Calculated properties

monoclinic HfO<sub>2</sub> (space group P2<sub>1</sub>/c), pair made of a niobium atom occupying a hafnium lattice site and a nitrogen interstitial defect | HSE06 (remark: Nb_Hf–N_i can rearrange into a lower defect; N_i can rearrange into a lower defect) | binding energy (positive if they attract) (Nb_Hf(+1) + N_i(+3) → Nb_Hf–N_i(+4)): 0.00 eV | binding energy (positive if they attract) (Nb_Hf(+1) + N_i(+2) → Nb_Hf–N_i(+3)): -0.36 eV | binding energy (positive if they attract) (Nb_Hf(+1) + N_i(+1) → Nb_Hf–N_i(+2)): 0.05 eV | binding energy (positive if they attract) (Nb_Hf(+1) + N_i(-1) → Nb_Hf–N_i(0)): 0.70 eV